Simulation summary

Within RPBE on r2SCAN geometries, dissolved Ti in vanadium nitride (P6̄m2, No. 187) (rich limits set by the pure elements or spontaneous vacancies, ignoring other compounds) (remark: the same calculation in r2SCAN missed its lab check) is found to have an equilibrium activation energy of diffusion by V vacancies, from its most stable site (V-rich) of 6.15 eV and an equilibrium activation energy of diffusion by V vacancies, from its most stable site (N-rich) of 4.20 eV.